Calculated properties

Calculations on AlHoS3 (R32, no. 155) with r2SCAN+rVV10 (remark: 4f levels left out) yield a theoretical electronic band gap of 2.20 eV. With r2SCAN, we obtain for RbNaLi2O2 (P4/nmm) an E_form of -1.52 eV per atom. Calculations on Tm2MgPt2 (P4/mbm) with PBE (remark: 4f moments left out) yield a total magnetic moment per atom of 0.00 μ_B/atom. Calculations on Sn2Rb3HO3 (P-3m1, no. 164) (start: HSE06) with G0W0@HSE06 yield a minimum direct G0W0 band gap (HSE06 starting point) of 3.73 eV and a G0W0 offset of the lowest direct gap above the band gap (HSE06 starting point) of 0.00 eV. With r2SCAN, we obtain for lithium calcium borate (P-6, no. 174) a mass per unit volume of 2.65 g/cm³, an energy relative to the most stable decomposition products of 19 meV/atom and a cohesive energy (E_coh) of 5.92 eV per atom. Calculations on IrCeSi (P213, no. 198) with r2SCAN (remark: the magnetic order is undecided) yield a maximum local magnetic moment of 0.92 μ_B, a μ_0M_s of 0.00 T, a magnitude of the spin polarisation of the Fermi-level density of states of 0.0 % and an energy by which FM order is favored over the best competing order of -1 meV per magnetic atom. With r2SCAN+rVV10, we obtain for CrNa2Cl4 (P21/c, no. 14) a maximum local magnetic moment of 3.42 μ_B, a μ_0M_s of 0.00 T and an energy by which FM order is favored over the best competing order of -5 meV per magnetic atom. With r2SCAN, we obtain for 1T-tantalum carbosulfide an E_form of -1.06 eV per atom. Calculations on MnZn2I6 (P2/c, no. 13) with r2SCAN+U+rVV10 yield a maximum local magnetic moment of 4.44 μ_B, a μ_0M_s of 0.00 T and an energy by which FM order is favored over the best competing order of -106 meV per magnetic atom. With r2SCAN, we obtain for Fe2ZnGa5 (Pnnm) (remark: the magnetic order is undecided) a maximum local magnetic moment of 1.61 μ_B, a μ_0M_s of 0.09 T, a magnitude of the spin polarisation of the Fermi-level density of states of 61 % and an energy by which FM order is favored over the best competing order of -13 meV per magnetic atom. With HSE06, we obtain for LuZrTaO6 (Cm) an E_form of -3.34 eV per atom. With r2SCAN, we obtain for BiAgRb2Br6 (Fm-3m, no. 225) a theoretical electronic band gap of 1.65 eV.